Simulation summary

formula & symmetry & method & remark & energy of mixing from ThPt3 and ThAl3 in the P63/mmc structure [meV/atom] \\
\hline
ThAl2Pt & #63 & DFT-r2SCAN & doubtful: the cell and its end members may not have kept one structure & -217.6 \\